DFT results

rev-vdW-DF2 run on Si(CH3)3(OH) adsorbed on Ru(0001) finished: shortest bond from adsorbate O to surface Ru = 2.23 Å, longest C-Si bond length within the adsorbate = 1.87 Å, Si-O bond length within the adsorbate = 1.72 Å